Calculated properties

CH3CH2CH2* dissociation to CH3CHCH2* + H* over ε-TaN(10-11) with N termination was studied in rev-vdW-DF2 (remark: this method missed its lab check), where its activation energy from the adsorbed reactant equals 0.29 eV.
Within rev-vdW-DF2, the surface step SiH2CH3(ads) → SiHCH3(ads) + H(ads) on CsCl-structured RuSi(110) with mixed Ru/Si termination (remark: this method missed its lab check) is found to have an activation energy from the adsorbed reactant of 0.56 eV.
*POF3 → *PF2O + *F over Rh(211) was studied in rev-vdW-DF2 (remark: this method missed its lab check), where its activation energy from the adsorbed reactant equals 0.21 eV and its transition-state energy relative to the gas-phase reactant equals -0.65 eV.
Within r²SCAN+rVV10//rev-vdW-DF2, Al(CH3)2(ads) → Al(CH3)(ads) + CH3(ads) on Al-terminated theta-CuAl2(001) (remark: the same calculation in rev-vdW-DF2 missed its lab check) is found to have an activation energy from the adsorbed reactant of 0.15 eV.
Within rev-vdW-DF2, the reaction CH3CH(CH3)OH* → CH3CH(CH2)OH* + H* on Ru(0001) (remark: this method missed its lab check) is found to have an activation energy from the adsorbed reactant of 0.60 eV and a transition-state energy relative to the gas-phase reactant of -0.31 eV.
CH3OH* → CH3* + OH* on the Si-terminated C49-TiSi2(021) surface (a < c < b) was studied in rev-vdW-DF2 (remark: this method missed its lab check; a structure isn't fully relaxed; a lower path, on which other bonds change too, may exist), where its activation energy from the adsorbed reactant equals 0.69 eV and its transition-state energy relative to the gas-phase reactant equals 0.18 eV.
Within RPBE//rev-vdW-DF2, the reaction AlF* → Al* + F* on Al-terminated γ-TiAl(110) (remark: the saddle has no imaginary mode on a rigid slab; may include the slab's own magnetism; the top lies below the separated reactants or products) is found to have an activation energy from the adsorbed reactant of 0.90 eV and a transition-state energy relative to the gas-phase reactant of -0.99 eV.
the elementary step CH2NCH* → CH2NC* + H* on β-Mo2N(001) (Mo/N termination) was studied in optB88-vdW//rev-vdW-DF2 (remark: the same calculation in rev-vdW-DF2 missed its lab check; the program warned about an electronic state), where its activation energy from the adsorbed reactant equals 0.63 eV.
Within RPBE//rev-vdW-DF2, the reaction NHCHCHNH* → NHCHCHN* + H* on Al/Ni-terminated NiAl(110) is found to have an activation energy from the adsorbed reactant of 0.84 eV and a transition-state energy relative to the gas-phase reactant of 0.04 eV.
Within optB88-vdW//rev-vdW-DF2, the reaction CH3N(CH)CH3* → N(CH3)2* + CH* on Al-terminated Al3Ti(110) (remark: the same calculation in rev-vdW-DF2 missed its lab check) is found to have an activation energy from the adsorbed reactant of 0.54 eV.
breakdown of CNH2 already adsorbed on molybdenum (321) into NH2* and adsorbed C was studied in rev-vdW-DF2 (remark: this method missed its lab check), where its activation energy from the adsorbed reactant equals 0.86 eV.
the reaction CH2* → CH* + H* on Al/Rh-terminated RhAl(110) was studied in rev-vdW-DF2 (remark: this method missed its lab check), where its activation energy from the adsorbed reactant equals 0.64 eV.
the surface reaction cyclo[CH2CH2CH2CHCH]* → cyclo[CH2CH2CHCHCH]* + H* over the Si-terminated (110) plane of Mo3Si was studied in rev-vdW-DF2 (remark: this method missed its lab check), where its activation energy from the adsorbed reactant equals 0.77 eV and its transition-state energy relative to the gas-phase reactant equals -0.10 eV.
Within rev-vdW-DF2, the reaction CH3N(C)CH2C(CH2)O* → CH3N(C)CH2C(CH)O* + H* on Ni(111) (remark: this method missed its lab check) is found to have an activation energy from the adsorbed reactant of 0.62 eV.
cleavage of hydrogen from surface-bound CH2NH, with CH2N and H both staying adsorbed, on Al3Ta(110) terminated by aluminum was studied in optB88-vdW//rev-vdW-DF2 (remark: the same calculation in rev-vdW-DF2 missed its lab check), where its activation energy from the adsorbed reactant equals 1.30 eV and its transition-state energy relative to the gas-phase reactant equals -0.28 eV.
Within optB88-vdW//rev-vdW-DF2, scission of surface-bound CCHCHCHCCHO into surface-bound CCHCHCHC and HCO on Ir(211) (remark: the same calculation in rev-vdW-DF2 missed its lab check) is found to have an activation energy from the adsorbed reactant of 0.54 eV.
Within r²SCAN+rVV10//rev-vdW-DF2, the reaction Ni(Cp)* → Ni(cyclo[CCHCHCHCH])* + H* on Ni/Si-terminated NiSi(111) (remark: the same calculation in rev-vdW-DF2 missed its lab check; a much lower path may exist) is found to have an activation energy from the adsorbed reactant of 1.61 eV.
CH3O(a) → CH3(a) + O(a) on the Si-terminated (112) face of the tetragonal polymorph of MoSi2 was studied in RPBE//rev-vdW-DF2, where its activation energy from the adsorbed reactant equals 2.12 eV.
Within optB88-vdW//rev-vdW-DF2, the surface reaction Al(C2H5)F_ads → AlF_ads + C2H5_ads at the Al/Ir-terminated (110) surface of IrAl (remark: the same calculation in rev-vdW-DF2 missed its lab check) is found to have an activation energy from the adsorbed reactant of 0.86 eV.
the elementary step Al(N(CH3)2)(Cp)* → Al(Cp)* + N(CH3)2* on the Al/Co termination of CoAl(110) was studied in r²SCAN+rVV10//rev-vdW-DF2 (remark: the same calculation in rev-vdW-DF2 missed its lab check; the slab's lower magnetic state isn't used), where its activation energy from the adsorbed reactant equals 1.41 eV.
the reaction CCC* → C2* + C* on Si-terminated IrSi(011) (axes b < a < c) was studied in rev-vdW-DF2 (remark: this method missed its lab check), where its activation energy from the adsorbed reactant equals 1.75 eV.
Within rev-vdW-DF2, the reaction SiF3N(CH3)2* → SiF2N(CH3)2* + F* on Si-terminated TaSi2(10-12) (remark: this method missed its lab check; DFT didn't follow the whole path) is found to have an activation energy from the adsorbed reactant of 0.53 eV and a transition-state energy relative to the gas-phase reactant of -0.05 eV.
dissociation of adsorbed Al(Me-amd)(C2H5) into adsorbed Al(C2H5) and adsorbed Me-amd on the Al/Sc-terminated (111) surface of Al3Sc (Me-amd: N,N'-dimethylacetamidinate) was studied in optB88-vdW//rev-vdW-DF2 (remark: the same calculation in rev-vdW-DF2 missed its lab check; DFT didn't follow the whole path), where its activation energy from the adsorbed reactant equals 0.35 eV.
Within rev-vdW-DF2, cleavage of hydrogen from surface-bound CNH2, with CNH and H both staying adsorbed, on CoSi2(111) terminated by silicon (remark: this method missed its lab check) is found to have an activation energy from the adsorbed reactant of 1.16 eV.
the fragmentation CHCHCHCHC(a) → CHCHCHC(a) + CH(a) on (210)-oriented TiSi with silicon termination (axis convention b < c < a) was studied in rev-vdW-DF2 (remark: this method missed its lab check; the barrier may be too low, as DFT didn't follow the whole path), where its activation energy from the adsorbed reactant equals 1.21 eV.
Within RPBE//rev-vdW-DF2, the surface reaction Cp_ad → cyclo[CCHCHCHCH]_ad + H_ad on HfN(100) terminated by Hf and N (remark: the program warned about an electronic state) is found to have an activation energy from the adsorbed reactant of 1.57 eV.
the reaction Al(Me-amd)Cl* → Al(Me-amd)* + Cl* on Al-terminated RuAl(100) (Me-amd: N,N'-dimethylacetamidinate) was studied in optB88-vdW//rev-vdW-DF2 (remark: the same calculation in rev-vdW-DF2 missed its lab check), where its activation energy from the adsorbed reactant equals 0.59 eV.